Calculated properties

r2SCAN+rVV10 predicts that Cu2GeSeS2 (space group Cc) has a volume per atom of 19.1 Å^3/atom.

DFT (r2SCAN) predicts that the point defect F_{i} in Hf2Si4Ti3 (space group P21/c) has an E_b of one added F atom of 2.15 eV, a ΔV on adding one F atom of 9.8 Å^3 and a change in total magnetic moment of the cell on adding one F atom of 0.00 μB.

DFT (r2SCAN) gives the CGa2Ru2Sr (103) surface (space group P4/mmm) a surface energy per unit area of 1.41 J m⁻².

DFT (r2SCAN) predicts that CaF4La2S2 (space group I4/mmm) has a bulk modulus of 95 GPa.

DFT (r2SCAN) gives the B2FGdO4 (102) surface (space group P21/c) an ionization potential of 6.50 eV.

DFT (r2SCAN) gives the NSnZr3 (310) surface (space group Pm-3m) (remark: perhaps lowered by a distortion) a surface energy per unit area of 1.29 J m⁻².

DFT (r2SCAN) predicts that B32NY8 (space group Imm2) (ISPIN = 1) has a computed electronic band gap of 0.00 eV.

RPBE gives AsCuSiTe (space group R3m) (remark: on (11−20)) an electrochemical double layer capacitance per unit area at the RPBE level of 15.2 μF/cm² and a RPBE potential of zero charge U_PZC of -0.07 V.

DFT (r2SCAN) gives the Cu2S2SiTe2Zn (20-1) surface (space group C2) a surface energy per unit area of 0.49 J m⁻².

DFT (r2SCAN) predicts that ScZr4Te2Se6 (space group C2/m) has a bulk modulus of 53 GPa.

r2SCAN+rVV10 predicts that Al2Se6Zn3 (space group C2) has an E_form of -0.91 eV/atom.

DFT (r2SCAN) gives the Ca7O24SnTi8 (100) surface (space group I-4m2) a surface energy per unit area of 1.09 J m⁻².

r2SCAN+rVV10 gives chalcopyrite AlLiTe2 a theoretical density of 4.05 g/cm3, an energy above the lowest-energy combination of other phases of -56 meV atom⁻¹ and an E_coh of 3.42 eV/atom.

hybrid DFT (HSE06) gives CdHgMg2Se4 (space group I-42m) a computed electronic band gap of 1.98 eV.

DFT (r2SCAN) predicts that the LaO3Rh (121) surface (space group Pnma) has a surface energy per unit area of 1.52 J m⁻².

hybrid DFT (HSE06) predicts that ordered CdSe0.75S0.25 (space group Pmn21) has a computed direct band gap of 1.72 eV and a computed band gap with SOC of 1.62 eV.